Computed values

## amorphous SiO$_{2}$ film surface with an areal OH density of 4.1/nm², reaction O-H* + Ru(PhEt)(Et-chd) → O-Ru(PhEt)(Et-chd·H)* (Ru(PhEt)(Et-chd) = (1-ethyl-1,4-cyclohexadiene)(ethylbenzene)ruthenium) at a full inhibitor layer of (dimethylamino)trimethylsilane (bound by SiMe3(NMe2) + H* → SiC3H9* + C2H7N; 2.8 per nm²), less one molecule per cell,, slab cell with a surface area of 1.45 nm²
r2SCAN+rVV10 results
remark: an unconfirmed saddle; one patch of a glass that a learned potential made; the slab has a lower form
TS bond length of the reacting H–C pair: 1.38 Å
TS bond length of the reacting Ru–O pair: 3.27 Å
TS bond length of the reacting O–H pair: 1.70 Å
TS bond length of the reacting Ru–C pair: 2.21 Å